The (100) surface of MgAg2TiSe4 (I-4) (14.8 Å film) was studied in HSE06, where its electron affinity (EA) equals 4.93 eV. Palladium-site gold in GePd₂Sc₂ (C2/c) (site fraction 1/12) was studied in vdW-DF3-opt1 (remark: doubtful: it includes the strain energy of another functional's geometry), where its energy of substitution equals 0.35 eV. Within HSE06, Al₈Co₁₅IrTa₈ (F4̄3m) is found to have a N(E) within ~0.4 eV of EF of 0.158 states/eV per atom, a spin polarization near the Fermi level of 76.61 % and a maximum spin magnetic moment on a single atom of 1.452 μB. C₄N₄TaZr₇ (Pm) was studied in BEEF-vdW, where its N(E) within ~0.4 eV of EF equals 0.323 states/eV per atom. A 2D sheet of BrH₃O (R3m) (1L nanosheet) was studied in HSE06+D3, where its cleavage energy equals 0.14 J/m². TaNbMoAl9 (Cm) was studied in HSE06, where its N(E) within ~0.4 eV of EF equals 0.118 states/eV per atom, its spin polarization near the Fermi level equals 12.10 % and its maximum spin magnetic moment on a single atom equals 0.561 μB. Within r2SCAN, the (010) surface of TaNbMoP3 (Amm2) (6.5 Å film) (remark: doubtful: the cells may differ in a second way, such as a distortion that only some of them made, so their differences needn't come from the stated change) is found to have a N(E) within ~0.2 eV of EF of 0.566 states/eV per atom. Within r2SCAN, the (010) orthorhombic EuF₃ surface (10.5 Å thick film) is found to have an electron affinity (EA) of 7.95 eV.